Calculated properties

## fluorinated bixbyite-type In2O3(111) with 3.4 F atoms/nm² in bridge sites, F atom (in C5HF6O2; bonded to C; one of 6 alike) of reacted hexafluoroacetylacetone (enol) (split into C5HF6O2 (on In) and H (on O)), coverage = 0.56/nm2
r2SCAN+rVV10 results
remark: other products may be lower
bond distance R(F–C): 1.34 Å
z − z(top heavy atom of the adsorbate-free surface): 1.9 Å

## adsorbate-free Ge(100) with buckled Ge-Ge dimers in a p(2×2) arrangement, F atom (bonded to C; one of 6 alike) of intact adsorbed hexafluoroacetylacetone (enol), coverage = 0.78/nm2
r2SCAN+rVV10 results
bond distance R(F–C): 1.34 Å
z − z(top heavy atom of the adsorbate-free surface): 1.5 Å

## bare AlN(10-10), F atom (in C5H2F5O2; bonded to C; one of 4 alike) of reacted hexafluoroacetylacetone (enol) (split into C5H2F5O2 (on Al and N) and F (on Al)), coverage 1.08 per nm²
r2SCAN+rVV10 results
remark: other products may be lower
bond distance R(F–C): 1.31 Å
z − z(top heavy atom of the adsorbate-free surface): 3.8 Å